HSE06 hybrid DFT predicts that Pb8Se3S3Te2 (F222) (remark: doubtful: the cell and its end members may not have kept one structure) has a mixing energy relative to Pb4Se3Te and Pb4S3Te in the Fmmm structure of 12.02 meV atom⁻¹.